Computed values

With DFT (PBEsol), we obtain for Au5Nb (space group Cmmm, orthorhombic) an electronic density of states near the Fermi level (within about 0.2 eV) of 0.873 states/eV per atom.